Computed values

At the DFT-r2SCAN level, a (110)-oriented surface of Mg2NiF6 (P4_2/mnm, tetragonal) shows a surface formation energy of 0.8 J m-2.